First-principles data

We ran DFT (r2SCAN) on the Co2CuNi(11-20) surface in P3m1, No. 156 (3.7 Å slab) and found that its DOS within ~0.2 eV of EF is 0.609 states/eV per atom and its max. atomic spin moment ms is 2.142 μB.
When CrMgO3 in R-3, No. 148 is calculated with DFT (PBEsol), the single-crystal elastic constant C13 is 107.9 GPa, the single-crystal elastic constant C33 is 270.4 GPa, the single-crystal elastic constant C44 is 73.50 GPa, the max. atomic spin moment ms is 1.752 μB, the ν (Hill average) is 0.307 and the aggregate compressional wave velocity VP is 8.095 km/s.
We ran MACE-MPA-0 (machine-learned potential) on a neutral vanadium interstitial in Mo3S6Se2V in Cm, No. 8 (24-atom host supercell, chemical potentials taken from the elemental phases) (remark: doubtful: it includes the strain energy of another functional's geometry) and found that its formation energy is -0.31 eV.
We ran DFT (PBEsol) on the point defect As_Te (site 3 of 6) in Cd2MgTe6Zn3 in Pmm2, No. 25 (1-in-12 replacement) (remark: doubtful) and found that its M_tot per cell is 0.401 μB and its max. atomic spin moment ms is 0.056 μB.
We ran DFT (r2SCAN) on the point defect V_S⁰ (site 2 of 3) in AlNaP2S6 in Fdd2, No. 43 (40-atom host supercell, chemical potentials taken from the elemental phases) and found that its formation energy is 1.62 eV.
We ran v2-sregTM on the point defect V_C⁰ (next to 6 Ta) in CN2NbTa2 in Cm, No. 8 (36 atoms/cell) and found that its DOS within ~0.4 eV of EF is 0.376 states/eV per atom.
We ran BEEF-vdW on NbCrNi14 in P4/mmm and found that its DOS within ~0.4 eV of EF is 1.441 states/eV per atom, its spin polarization near the Fermi level is -15.90 % and its max. atomic spin moment ms is 1.524 μB.
When a two-dimensional crystal of Br2Sn in P-3m1, No. 164 (2L) is calculated with r2SCAN+rVV10, the calculated lowest direct bandgap is 2.594 eV. Experimentally, bulk Br2Sn (Pnma) has a band gap of 3.4 eV.
When the (001) surface of Sr4IrPd in C2/c (9.6 Å film) is calculated with DFT (r2SCAN), the avg. NN distance rNN is 2.905 Å, the slab thickness d between the centres of the outermost atoms is 8.694 Å and the shortest interatomic distance is 2.534 Å.
When the Pt8Sn(100) surface in I4/mmm, No. 139 (8.4 Å slab) is calculated with DFT (PBEsol) (remark: doubtful), the DOS within ~0.2 eV of EF is 1.218 states/eV per atom.
When the point defect Al_Sn in RuSnU in P31m, No. 157 (1-in-9 replacement) is calculated with MACE-MPA-0 (machine-learned potential), the substitution energy E_sub is -0.24 eV.
We ran DFT (r2SCAN) on Al3HfMn8 in P3m1, No. 156 (remark: doubtful) and found that its unit-cell edge length a is 4.963 Å and its c lattice constant is 7.841 Å.
When the Mn5Si(10-10) surface in P-62m, No. 189 (11.0 Å slab) is calculated with PBEsol+DMFT, the largest screened d-shell local moment in the paramagnetic phase is 3.110 μB and the max. d-shell μ_inst is 3.365 μB.
When the (100) surface of TiCo in Pnma (7.8 Å film) is calculated with HISS, the calculated bandgap energy is 0.00 eV. Measurements on bulk TiCo (Pm-3m) find a band gap of 0 eV (a metal, no gap).
We ran DFT (r2SCAN) on the (11-20) surface of Ag2Cu7 in R-3 (9.1 Å film) and found that its avg. NN distance rNN is 2.490 Å, its slab thickness d between the centres of the outermost atoms is 7.755 Å and its shortest interatomic distance is 2.412 Å.
We ran DFT (r2SCAN) on SiTaW in Ima2, No. 46 and found that its E_form is -0.36 eV atom⁻¹.
We ran DFT (PBEsol) on a neutral Hf-on-Rh antisite in HfRhP in P31m (27-atom cell) and found that its DOS within ~0.4 eV of EF is 0.473 states/eV per atom.
When Ir3Te2 in R32, No. 155 is calculated with DFT (r2SCAN), the DOS within ~0.4 eV of EF is 0.729 states/eV per atom.
We ran HISS on In substituting for Al in 2H-CuAlO2 in P63/mmc (1 in 18) and found that its calculated maximum bandgap in the neighbourhood of the Fermi energy is 4.362 eV and its calculated HOMO-LUMO energy gap ΔEHL is 4.362 eV.
We ran hybrid DFT (HSE06) on Fe16GaIn in C2/m, No. 12 and found that its DOS within ~0.4 eV of EF is 0.383 states/eV per atom, its spin polarization near the Fermi level is -43.97 % and its max. atomic spin moment ms is 2.989 μB.
We ran MACE-MPA-0 (machine-learned potential) on La2MgSi3Zn4 in P-4m2, No. 115 and found that its single-crystal elastic constant C44 is 49.48 GPa and its ν (Hill average) is 0.258.
When the Co2La6Ni(11-20) surface in P-31m, No. 162 (10.3 Å slab) is calculated with DFT (PBEsol), the DOS within ~0.2 eV of EF is 1.048 states/eV per atom.
When the Al5Co6Ge(010) surface in Cmmm, No. 65 (12.0 Å slab) is calculated with BEEF-vdW, the WF is 4.99 eV.
When a neutral Ge vacancy (site 5 of 15) in SnGe15 in R3m (48-atom cell) is calculated with DFT (PBEsol), the calculated HOMO-LUMO energy gap ΔEHL is 0.000 eV.
We ran rVV10 on the point defect V_W⁰ (site 2 of 3) in NbSe7TeW3 in P3m1, No. 156 (48 atoms/cell) and found that its DOS within ~0.4 eV of EF is 0.358 states/eV per atom.
We ran PET-MAD-S 1.6 (machine-learned potential) on the Mo2O6W(100) surface in P4_2/mnm, No. 136 (4.9 Å slab) and found that its γ_surf is 1.57 J/m^2.
When the (010) surface of MnNi5 in Cmmm (15.7 Å film) is calculated with DFT (PBEsol), the γ_surf is 2.67 J/m^2.
We ran hybrid DFT (HSE06) on MgRh2Al in P4/mmm and found that its DOS within ~0.4 eV of EF is 0.239 states/eV per atom.
We ran hybrid DFT (HSE06) on C8Si7Sn in C2, No. 5 and found that its calculated maximum bandgap in the neighbourhood of the Fermi energy is 2.342 eV and its calculated HOMO-LUMO energy gap ΔEHL is 2.342 eV.
When the SSe2Sr3(010) surface in Immm, No. 71 (9.2 Å slab) is calculated with hybrid DFT (HSE06), the calculated bandgap energy is 3.29 eV.
When the Ti5Zr(10-10) surface in P-62m, No. 189 (13.3 Å slab) is calculated with DFT (PBEsol), the DOS within ~0.2 eV of EF is 1.415 states/eV per atom.
We ran N12 on the point defect B_i⁰ in NiSb2 in Pa-3, No. 205 (24 atoms/cell) and found that its DOS within ~0.4 eV of EF is 0.416 states/eV per atom.